{"compound": "HBr on the fluorinated (0001) surface of wurtzite ZnO, bridging F density 5.6 nm⁻²", "system": "coverage 0.92 per nm², reacted: split into Br (on Zn) and H (on O), 1 Br-H bond opened", "method": "r2SCAN+rVV10", "remark": "the slab has an unscreened polarization field", "QTAIM net charge on the adsorbate's original atoms [e]": 0.05, "E_vac(after adsorption) − E_vac(before adsorption) [eV]": 0.16}
{"compound": "adsorbed ClF3 on a bare monoclinic HfO2 (001) surface", "system": "coverage 0.95 per nm², reacted: split into FCl (on O) and 2 × F (on Hf), 2 Cl-F bonds opened", "method": "r2SCAN+rVV10", "remark": "the surface is metastable, as it has a lower form", "QTAIM net charge on the adsorbate's original atoms [e]": -0.87, "E_vac(after adsorption) − E_vac(before adsorption) [eV]": 0.42}